First-principles data

A neutral S-on-Te antisite in Pt2S2SeTe in P2/m (24-atom cell) was studied in mBEEF, where its density of states within about 0.4 eV of the Fermi level equals 0.098 states/eV per atom.
Within r2SCAN+SOC, the V(Nb) (q = 0) defect in NbMoSi in Pnma, orthorhombic (supercell size: 24 atoms) is found to have a density of states within about 0.4 eV of the Fermi level of 0.570 states/eV per atom.
The W(V) defect in VPt4 in C2/m, monoclinic (1 of 6 replaced) was studied in r2SCAN, where its density of states within about 0.4 eV of the Fermi level equals 1.043 states/eV per atom.
Within r2SCAN, SrSnZnSb2 in Cmc21 is found to have a density of states within about 0.4 eV of the Fermi level of 0.128 states/eV per atom.